Computed values

| formula | space group | system | functional | remark | result |
|---|---|---|---|---|---|
| amorphous In-Ga-Zn-O (In:Ga:Zn = 1:4:1) | - | O atom (bonded to 3 Ga; 3.48 Å from the defect) at interstitial H (charge -1; as a hydroxyl; nearest metals Ga at 2.4 Å, Ga at 2.5 Å, In at 2.5 Å, Ga at 3.3 Å and Ga at 3.5 Å) | LAK on r²SCAN geometries | such values missed their lab check; a learned potential made the glass; the structure isn't a minimum in HSE06; metals trap two of the electrons, and in HSE06 such forms are almost never as stable as charge +1; includes a lasting rearrangement of the glass | quadrupole coupling C_Q of ¹⁷O 6.02 MHz |
| RuCl₄ on Zn/Ru(0001) at an Zn precoverage of 15.7 atoms/nm² | - | simulation cell of 1.02 nm² in the surface plane | rev-vdW-DF2 | this method missed its lab check on clean surfaces | adsorption energy (negative if bound) -3.79 eV |
| hafnon (HfSiO₄) | - | complex of Y at the Hf position and an interstitial H atom, defect charge -1, electron spin 1/2, point symmetry ~C1 | PBEsol on HSE06 geometries | this charge is never the stable one | net spin on all the H atoms 0.54 electrons; net spin on all the Hf atoms 0.03 electrons; net spin on all the O atoms 0.42 electrons; net spin on all the Si atoms 0.01 electrons; net spin on all the Y atoms 0.00 electrons |
| tetragonal GeO₂ | - | Fe at the Ge position | DFT-HSE06 | less sure for a partly filled d or f shell; the host's gap may be too narrow; this method missed its lab check | transition level above valence band (+1/0) 0.23 eV; transition level below conduction band (+1/0) 3.55 eV; transition level above valence band (0/-1) 1.25 eV; transition level below conduction band (0/-1) 2.52 eV |
| Si | - | complex of a substitutional Au atom and an interstitial Fe atom, charge -1, spin 2, about Cs symmetry, nucleus: Si with 3 Si at 2.34 to 2.39 Å, 1 Au at 2.44 Å and 1 Fe at 2.63 Å, 2.63 Å from the atom with the most spin, mean of 2 alike | DFT-HSE06 | the ground state is unsure | net spin on the atom (in its Voronoi cell) 0.139 electrons; net s spin on the atom (in its PAW sphere) 0.011 electrons; net p spin on the atom (in its PAW sphere) 0.050 electrons; net d spin on the atom (in its PAW sphere) 0.003 electrons |
| F diffusion along the coincidence interface of Ir(111) with Ti-terminated TiN(111) | - | matched at 16:13 surface cells, rotated by 13.9°, TiN strained by 0.8% and 0.8% | RPBE | the same calculation in r2SCAN missed its lab check; an idealized interface; metastable, as the host can rebuild around the defect | migration barrier of the pair of substitutional F and a vacancy on Ir sites (along [-101]) 2.70 eV; migration barrier of the pair of substitutional F and a vacancy on Ir sites (along [1-21]) 2.70 eV |
| TiSi₂ | Cmcm, #63 | vacancy-assisted Co migration, substituting for Si, with an Si vacancy partner, cell setting a < c < b | DFT-r2SCAN | not checked against measurements | solute-vacancy binding energy (positive if they attract) -0.18 eV |
| tetragonal (P42/nmc) ZrO2 with Mg on 6.25% of the cation sites and Nb on 12.5% of the cation sites | - | stress-free, one quasi-random Zr26Nb4Mg2O64 cell | r²SCAN+rVV10 | - | mean Born effective charge of Nb 6.31 e; mean Born effective charge of Zr 5.44 e; mean Born effective charge of Mg 2.35 e; mean Born effective charge of O -2.68 e |
| amorphous In₂O₃ | - | O atom (bonded to 3 In; to 4 In without the defect; 3.94 Å from the defect) at an O vacancy (charge 0; the missing O was bonded to 4 In; nearest metals In at 1.9 Å, In at 2.1 Å, In at 2.3 Å, In at 2.8 Å and In at 3.9 Å) | DFT-r2SCAN | not checked against measurements; a learned potential made the glass; the structure isn't a minimum in HSE06; it may ionize in a larger cell; with the core hole its sign may differ | initial-state O 1s binding-energy shift (relative to its element's mean in the defect-free film) 0.28 eV; initial-state O 1s binding-energy shift (relative to the same atom without the defect) -0.09 eV |
| ScCp3 adsorbed on Sc/Si-terminated ScSi(010) (axes c < a < b) | - | - | rev-vdW-DF2 | this method missed its lab check on binding energies; an adsorbate's ring lies on the surface, and has nearly left its metal | harmonic free energy of adsorption at 10 Pa (200 °C) -0.63 eV; harmonic free energy of adsorption at 10 Pa (300 °C) -0.34 eV; harmonic free energy of adsorption at 10 Pa (400 °C) -0.06 eV |
| OsAl | Pm3̄m, #221 | La at the Al position | optB86b-vdW on r²SCAN geometries | not checked against measurements | solution energy (against bulk La and bulk Al) 3.63 eV |
| zinc-blende BAs | - | Sb at the B position, spin state with total moment 1 μB for defect charge +1 and 0 μB for defect charge 0 | DFT-HSE06 | such energies were too low in their lab check | vertical emission energy if radiative (electron capture at charge +1) 0.36 eV; vertical photoionization energy (electron release from charge 0) 0.76 eV; vertical emission energy if radiative (hole capture at charge 0) 1.06 eV; vertical photoionization energy (hole release from charge +1) 1.47 eV |